Simulation summary

β-Si3N4(0001) with surface densities of 6.0 nm⁻² for NH2 and 6.0 nm⁻² for NH, band of the bend of CH bonded to two C and Hf (the 5th highest in wavenumber of 5 such; 5 modes per cell) at the reacting site after the step N-H* + Hf(MeCp)2Me(OMe) → N-Hf(MeCp)2(OMe)* + CH4, 1.5 nm² supercell
functional: r2SCAN+rVV10
remark: such values missed their lab check in r2SCAN+rVV10; the product may have lower forms
lower end of the band's harmonic frequency range: 786 1/cm
max. harmonic freq. in the band: 831 1/cm

amorphous SiO2 slab bearing 4.1 OH per square nanometer of surface, band of the umbrella of CH3 bonded to N (3 modes per cell) at the reacting site after the step O-H* + Hf(NEtMe)4 → O-Hf(NEtMe)3* + HNEtMe, 1.5 nm² supercell
functional: r2SCAN+rVV10
remark: such values missed their lab check in r2SCAN+rVV10; one small patch, and a learned potential made the glass; the product may have lower forms
lower end of the band's harmonic frequency range: 1432 1/cm
max. harmonic freq. in the band: 1444 1/cm

otherwise H-terminated Si(110), band of the antisymmetric deformation of GeH3 bonded to Ge (2 modes per cell) at the reacting site before the step GeH3* → GeH* + H2(g) (at two bonded surface atoms (Ge-GeH3 and Ge-H)), 1.3 nm² supercell
functional: r2SCAN+rVV10
lower end of the band's harmonic frequency range: 875 1/cm
max. harmonic freq. in the band: 880 1/cm

Ge(100)-2×1 saturated with one OH and one H per dimer (OH groups aligned on one side of the row), band of the twist of CH2 bonded to C and N (mixed with the rock of CH3 bonded to C; the lower in wavenumber of 2 such; 2 modes per cell) at the reacting site after the step O-H* + Hf(NEtMe)4 → O-Hf(NEtMe)3* + HNEtMe, 1.3 nm² supercell
functional: r2SCAN+rVV10
remark: the product may have lower forms
lower end of the band's harmonic frequency range: 1287 1/cm
max. harmonic freq. in the band: 1292 1/cm

AlN(0001) with 0.75 ML NH2 and 0.25 ML NH3 on the top-layer Al atoms, band of the scissor of NH2 bonded to Al (the lower in wavenumber of 2 such; 6 modes per cell), 1.0 nm² supercell
functional: r2SCAN+rVV10
remark: the slab has an unscreened polarization field
lower end of the band's harmonic frequency range: 1482 1/cm
max. harmonic freq. in the band: 1517 1/cm